Simulation summary

[r2SCAN] triclinic Al₂GaInB₂P₆ [P1]: average distance from Ga to its 4 nearest neighbors = 2.366 Å
[PET-OMat-S (machine-learned potential)] orthorhombic In₃CuAu₂Y₂Ca [Amm2] (remark: without LO-TO splitting): highest-frequency Γ mode without LO–TO splitting = 188 cm^-1
[HSE06] WTaS₃Se, neutral S vacancy (VS) (site 1 of 3) in a sheet, 36-atom cell: N(E) within ~0.4 eV of EF = 0.348 states/eV per atom
[HSE06] Nb3Ni [Pm-3n], Fe substituting for Ni, 1 in 8: N(E) within ~0.4 eV of EF = 0.726 states/eV per atom
[LDA] orthorhombic SnPb₄S₃Se₂ [Imm2], neutral Sn-on-S antisite (SnS) (site 3 of 3), 30-atom cell, from the pure elements (remark: doubtful: it includes the strain energy of another functional's geometry): defect formation enthalpy ΔHf = 2.46 eV
[HSE06] tetragonal Pt₃Mo(100) surface [I4/mmm], 3.9 Å film: N(E) within ~0.2 eV of EF = 0.469 states/eV per atom
[HSE06] tetragonal Ga₂CuSc₂ [P4/mbm]: calculated band-gap energy = 0.00 eV
[r2SCAN+D3(BJ)-ATM] monoclinic InAgMg₂S₄ [Cm], neutral Ag self-interstitial (Agᵢ), 32-atom cell, from the pure elements (remark: doubtful: it includes the strain energy of another functional's geometry): defect formation enthalpy ΔHf = 1.95 eV
[r2SCAN+rVV10] tetragonal ThNAt [P4/nmm], sheet, 1 layer: electron effective mass = 0.55 m_e
[LDA] Hf2Zr2C3 [P-1], O substituting for C (next to 3 Hf and 3 Zr), 1 in 12 (remark: doubtful: it includes the strain energy of another functional's geometry): substitutional energy = -4.37 eV
[HSE06] Ca2W2N5 [C2/m], (001) surface, 11.4 Å film: N(E) within ~0.2 eV of EF = 0.173 states/eV per atom
[HSE12s] monoclinic FeZrScGe₂ [C2/m]: calculated band-gap energy = 0.00 eV